We ran HSE06 ΔSCF on r²SCAN+rVV10 geometries on a surface Al atom (bonded to 4 O, and to N of the adsorbate; 1.5 Å below the adsorbate-free surface's top heavy atom) beside intact adsorbed NH on amorphous Al2O3 with 7.2 OH groups/nm² (adsorbate coverage of 0.90 per nm²) (remark: one small patch, and a learned potential made the glass; the surface is metastable, as it has a lower form; at best metastable, as a reacted form is lower; a bond of the surface opens) and found that its Al 2p3/2 binding energy shift relative to the substrate peak is 0.77 eV.